Simulation summary

Within r²SCAN, under hydrostatic pressure, the tantalum manganese silicide TaMnSi in P$\bar{6}$2m, hexagonal is found to have a B (hydrostatic compression) of 170 GPa.
Within r²SCAN, under hydrostatic pressure, rubidium tetrafluoroaluminate in P4/mbm, tetragonal is found to have a B (hydrostatic compression) of 52 GPa.
the cesium scandium bromide Cs$_{3}$ScBr$_{6}$ in Fm$\bar{3}$m, cubic was studied in r²SCAN+rVV10, under hydrostatic pressure, where its B (hydrostatic compression) equals 16 GPa.
Ag$_{2}$AuSbTe$_{3}$ in Cc, monoclinic was studied in r²SCAN+rVV10, under hydrostatic pressure, where its B (hydrostatic compression) equals 34 GPa.
the lead lutetium copper sulfide PbLuCuS$_{3}$ in Cmcm, orthorhombic was studied in r²SCAN+rVV10, under hydrostatic pressure, where its B (hydrostatic compression) equals 68 GPa.
Within r²SCAN+rVV10, under hydrostatic pressure, KSc2PS2 in R-3m is found to have a B (hydrostatic compression) of 66 GPa.
Within r²SCAN+rVV10, under hydrostatic pressure, rhombohedral bismuth triselenide in R$\bar{3}$m, rhombohedral is found to have a B (hydrostatic compression) of 31 GPa.
Tl$_{2}$C$_{15}$F$_{2}$ in P1, triclinic was studied in r²SCAN+rVV10, under hydrostatic pressure, where its B (hydrostatic compression) equals 27 GPa.
MgCoNi intermetallic in Imma, orthorhombic was studied in r²SCAN, under hydrostatic pressure, where its B (hydrostatic compression) equals 127 GPa.
the lithium calcium silver carbide LiCaAgC$_{4}$ in P1, triclinic was studied in r²SCAN, under hydrostatic pressure, where its B (hydrostatic compression) equals 27 GPa.
Within r²SCAN+rVV10, under hydrostatic pressure, CdI2-type MgI2 in P-3m1 is found to have a B (hydrostatic compression) of 16 GPa.
the barium yttrium bismuth oxide Ba$_{2}$YBiO$_{6}$ in R$\bar{3}$, rhombohedral was studied in r²SCAN, under hydrostatic pressure, where its B (hydrostatic compression) equals 127 GPa.
Within r²SCAN, under hydrostatic pressure, WB3P5 in P63mc is found to have a B (hydrostatic compression) of 163 GPa.
Within r²SCAN, under hydrostatic pressure, Ba4NBr4F in I222 is found to have a B (hydrostatic compression) of 25 GPa.
Within r²SCAN+rVV10, under hydrostatic pressure, the gadolinium iron carbide GdFeC$_{2}$ in Amm2, orthorhombic is found to have a B (hydrostatic compression) of 148 GPa.
Within r²SCAN+rVV10, under hydrostatic pressure, Li2AgVO4 in I-42m is found to have a B (hydrostatic compression) of 66 GPa.
Cr$_{3}$Si$_{11}$O$_{16}$Se$_{9}$ in P$\bar{3}$m1, trigonal was studied in r²SCAN+rVV10, under hydrostatic pressure, where its B (hydrostatic compression) equals 29 GPa.
Within r²SCAN, under hydrostatic pressure, calcium titanosilicate in C2/c, monoclinic is found to have a B (hydrostatic compression) of 132 GPa.
Within r²SCAN, under hydrostatic pressure, MgZn3Se4 in P-43m is found to have a B (hydrostatic compression) of 61 GPa.
Pt$_{4}$Se$_{3}$Cl$_{2}$ in C2/c, monoclinic was studied in r²SCAN+rVV10, under hydrostatic pressure, where its B (hydrostatic compression) equals 47 GPa.
Within r²SCAN+rVV10, under hydrostatic pressure, the potassium silver oxide KAgO$_{2}$ in Cmcm, orthorhombic is found to have a B (hydrostatic compression) of 22 GPa.
the lithium thallium bromide Li$_{3}$Tl$_{3}$Br$_{10}$ in P$\bar{1}$, triclinic was studied in r²SCAN+rVV10, under hydrostatic pressure, where its B (hydrostatic compression) equals 19 GPa.
RbCaBi in P4/nmm was studied in r²SCAN+rVV10, under hydrostatic pressure, where its B (hydrostatic compression) equals 19 GPa.